compound & symmetry & method & bulk modulus K [GPa] \\
\hline
Ba2ScPd4Sb3 & #115 & HSE & 76 \\